DFT results

Within r2SCAN+rVV10 with HSE06 band edges, Im-3m Cr(111) on P-3m1 CaCd2Sb2(0001) (remark: this method failed a lab check: a barrier's change between two metals on one substrate) is found to have an electron Schottky barrier of 0.31 eV and a hole Schottky barrier of 0.27 eV. Within r2SCAN+rVV10 with HSE06 band edges, Pb(111) deposited on polar orthorhombic hafnia-structured ZrO2(210) is found to have an electron Schottky barrier of 1.84 eV. Within r2SCAN with HSE06 band edges, CoSi on Si(111), with segregated Te (remark: this method failed its lab check) is found to have an electron Schottky barrier of 0.25 eV and a hole Schottky barrier of 0.87 eV. zircon-type HfSiO4(101) covered by hcp Er(10-10) was studied in r2SCAN+rVV10 with HSE06 band edges (remark: this method failed a lab check: a barrier's change between two metals on one substrate; 4f levels left out), where its electron Schottky barrier equals 2.33 eV and its hole Schottky barrier equals 4.96 eV.